Computed values

Formula	System	Functional	Remark	Result
surface reaction BOC(CH3)(CHC(CH3)(O))(ads) → acac(ads) + B(ads) on Mo(110)	acac: acetylacetonate	RPBE//rev-vdW-DF2	not checked against measurements	reaction energy (each species adsorbed separately) -0.20 eV
bond-switching model of amorphous SiO2 at normal density	reaction Si-O + HF → Si-F + H-O of one molecule with one Si-O bond, single 1.64 Å bond picked for low TS energy, attacked Si 4-fold coordinated by O, leaving O 2-fold coordinated by Si, bond angle at that O 129°	r²SCAN+rVV10	this method missed its lab check on reaction energies; the glass is a bond-switching model	reaction energy (from the free gas and the empty glass, negative if favourable) -0.36 eV
reaction Ru(chd)(CO)* → Ru(CO)* + chd* on Ru(10-15)	chd: 1,3-cyclohexadiene	r²SCAN+rVV10//rev-vdW-DF2	this method puts whole depositions too far uphill	reaction energy (each species adsorbed separately) -0.26 eV
a-Si3N4 slab terminated by NH2 (4.3 nm⁻²) and NH (4.3 nm⁻²)	reaction PhCOOH → C7H5O2* + H* (PhCOOH = benzoic acid), 1.16 nm² periodic slab model	optB88-vdW//r²SCAN+rVV10	not checked against measurements; its edge-sharing tetrahedra may be unusually reactive; one patch of a glass that a learned potential made; the slab has a lower form	reaction energy (from the separated reactants to the adsorbed products) -1.44 eV